Simulation summary

* Sc2AgGa [Fm-3m]: r²SCAN magnetization M 0.00 μ_B/atom
* RhVO4 [Cmcm]: r²SCAN+U theoretical density 5.02 g cm⁻³, E_compound − E_competing phases -25 meV per atom
* RbBa4O4 [P4/nmm]: r²SCAN elongation ratio of the Wulff shape 1, surface area fraction of the dominant form on the equilibrium crystal shape 94 %
* NiPt2AgAu [Cmmm]: r²SCAN+rVV10 magnetization M 0.00 μ_B/atom
* CuMg24Zn4V3O32 [Immm]: r²SCAN+U enthalpy of formation -2.70 eV atom⁻¹
* Sc4HfSiO4(AsO4)4 [Imma]: r²SCAN magnetization M 0.00 μ_B/atom
* GaAlO3 [R3c], neutral O vacancy: r²SCAN with the RPA's correction oxygen vacancy energy E_vac with the random-phase approximation (RPA) correction 6.02 eV
* Na2Si6O13 [C2/c]: r²SCAN shear modulus 36 GPa, E 86 GPa
* Ba4AgMo5O20 [P-1]: r²SCAN+U theoretical density 5.00 g cm⁻³, E_compound − E_competing phases 30 meV per atom
* CsAg2VSe3S [P1]: r²SCAN enthalpy of formation -0.77 eV atom⁻¹
* Mg3FeO4 [Pm-3m]: r²SCAN+U max. atomic moment 3.41 μ_B, net magnetization 0.00 T, energy of the lowest non-ferromagnetic order relative to the ferromagnetic state -87 meV per magnetic atom
* TbSbTe [P4/nmm], hydrogen in an interstitial position (H_{i}): r²SCAN+rVV10 (remark: in a cell of 12 atoms) ΔV on adding one H atom 6.0 Å^3
* NaTeO3F [P2_1/c]: r²SCAN+rVV10 bulk modulus B_0 43 GPa
* LaRu2Si2 [I4/mmm]: r²SCAN calculated band-gap energy 0.00 eV [experiment: band gap = 0 eV (ThCr2Si2 type, a metal, no gap)]
* Sc5N7 [P4/mmm]: r²SCAN+rVV10, from the elastic constants longitudinal elastic wave velocity of the polycrystalline aggregate 7.49 km s⁻¹, polycrystalline transverse sound velocity 3.89 km s⁻¹, Debye temperature (T_D) derived from the elastic tensor 467 K
* TlGa2(BO3)3 [C2/c]: G₀W₀@r²SCAN calculated E_g (G0W0) 5.00 eV